Simulation summary

Q: What does ωB97M-V//ωB97X-D3(BJ) give for gaseous InCl(NMe3) (name: chloro(trimethylamine)indium)?
A: The In 5s character of the vertically ionized orbital is 44 %, the Cl 3p character of the vertically ionized orbital is 19 %, the N 2p character of the vertically ionized orbital is 13 %, the In 5p character of the vertically ionized orbital is 13 % and the RMS radius of the orbital vacated by vertical ionization is 2.2 Å.

Q: What does ωB97M-V//ωB97X-D3(BJ) give for gaseous InF2 (name: indium difluoride)?
A: The In 5s character of the vertically ionized orbital is 56 %, the F 2p character of the vertically ionized orbital is 25 %, the In 5p character of the vertically ionized orbital is 13 %, the hole-orbital weight outside the occupied free-atom shells (vertical ionization) is 5 % and the RMS radius of the orbital vacated by vertical ionization is 1.7 Å.

Task: estimate the ωB97M-V//ωB97X-D3(BJ) result for gaseous In(OH) (name: hydroxoindium).
Answer: In 5s character of the vertically ionized orbital 44 %, O 2p character of the vertically ionized orbital 41 %, In 5p character of the vertically ionized orbital 10 % and RMS radius of the orbital vacated by vertical ionization 1.8 Å